Calculated properties

According to r2SCAN+U, CaO12Ti4Y3 (space group P1) has a stiffness matrix element C11 of 290 GPa, a stiffness matrix element C12 of 150 GPa, a stiffness matrix element C13 of 108 GPa, a stiffness matrix element C22 of 300 GPa, a stiffness matrix element C23 of 129 GPa and a stiffness matrix element C33 of 280 GPa. According to DFT (r2SCAN), V11Ru (space group Immm) has a closest V–V contact distance of 2.54 angstrom and a minimum V–Ru interatomic distance of 2.57 angstrom. According to DFT (r2SCAN), Ba4Ge2MgN6 (space group Fddd) has a stiffness matrix element C44 of 19.2 GPa, a stiffness matrix element C55 of 14.2 GPa and a stiffness matrix element C66 of 18.9 GPa. At the DFT (r2SCAN) level, A15 Nb3Si (space group Pm-3n) shows an E_f of -0.41 eV atom⁻¹. At the DFT (r2SCAN) level, B12Cl12Cs2 (space group R-3) shows an average Bader volume of Cs of 39.5 Å^3, an average Bader volume of B of 5.7 Å^3 and an average Bader volume of Cl of 32.8 Å^3. At the DFT (r2SCAN) level, LiAc2SbS6 (space group P21/c) shows a minimum Sb–S interatomic distance of 2.48 angstrom, a minimum Li–S interatomic distance of 2.52 angstrom and a minimum Ac–S interatomic distance of 3.00 angstrom. At the DFT (r2SCAN) level, FeGa2MnPd4 (space group P4/mmm) shows a minimum Fe–Pd interatomic distance of 2.63 angstrom, a minimum Pd–Ga interatomic distance of 2.63 angstrom and a minimum Mn–Pd interatomic distance of 2.68 angstrom. According to DFT (r2SCAN), GeN2Y3 (space group P6_3/mmc) has a stiffness matrix element C11 of 229 GPa, a stiffness matrix element C12 of 67.3 GPa, a stiffness matrix element C13 of 73.1 GPa, a stiffness matrix element C33 of 239 GPa and a stiffness matrix element C44 of 85.0 GPa.